First-principles data

When CuCd2AlTe4 in I-42m is calculated with r²SCAN, the calculated smallest direct gap is 1.29 eV.

When B2S3Si in Im-3, cubic is calculated with HSE, the calculated smallest direct gap is 0.55 eV.

When B3CuI2LiN3 in P2, monoclinic is calculated with HSE, the calculated smallest direct gap is 4.10 eV and the calculated band-gap energy (incl. SOC) is 3.89 eV.

We ran HSE on CsSe2V in P-1, triclinic and found that its calculated smallest direct gap is 1.82 eV.

We ran r2SCANh on Zn10Si9As12P4Te4 in I-4 and found that its calculated smallest direct gap is 1.96 eV, its calculated band-gap energy (incl. SOC) is 1.83 eV and its ΔE vs. competing phases is 36 meV per atom.

We ran HSE on Zn(OH)2·H2O in P1 and found that its calculated smallest direct gap is 5.32 eV.

We ran HSE on HgGaAlSiAs4 in I-4 and found that its calculated smallest direct gap is 0.92 eV.

When AlAs3AuCdLi3 in C2221, orthorhombic is calculated with HSE, the calculated smallest direct gap is 0.77 eV, the D_calc is 5.74 g/cm³ and the ΔE vs. competing phases is 33 meV per atom.

We ran HSE on B8Ca3MgO16 in Pc, monoclinic and found that its calculated smallest direct gap is 7.69 eV.

When Al4CON2 in I-42m is calculated with HSE, the calculated smallest direct gap is 3.60 eV.

When AlMgPS in P3m1, trigonal is calculated with HSE, the calculated smallest direct gap is 3.83 eV, the D_calc is 2.20 g/cm³ and the ΔE vs. competing phases is 57 meV per atom.

We ran HSE on CuSbTe2 (copper antimony ditelluride) in R-3m, rhombohedral and found that its calculated smallest direct gap is 0.70 eV.

When BiIn7Sb2Te6 in P1, triclinic is calculated with HSE, the calculated smallest direct gap is 0.94 eV, the D_calc is 5.78 g/cm³ and the ΔE vs. competing phases is 22 meV per atom.

When BaCu2O4 in Cmmm, orthorhombic is calculated with HSE, the calculated smallest direct gap is 3.03 eV.

When BeRaS4Si in I222, orthorhombic is calculated with HSE, the calculated smallest direct gap is 4.55 eV.

When Ba2F8Zr in Pnma, orthorhombic is calculated with HSE, the calculated smallest direct gap is 8.49 eV.